r²SCAN+rVV10 run on a-SiO2 with 4.1 OH/nm², etch step (*O)2SiF2 + HF(g) → (*O)SiF3 + *OH (HF breaking the Si-O back bond), at a site where one Si atom starts bonded to F at 1.58, F at 1.58, O at 1.59, O at 1.61 Å, 1.45 nm² cell (remark: one patch of a glass that a learned potential made; one site of one small amorphous model; the surface is metastable, as it has a lower form) finished: bond distance of the new Si–F bond in the final state = 1.58 angstrom, bond distance of the new O–H bond in the final state = 0.96 angstrom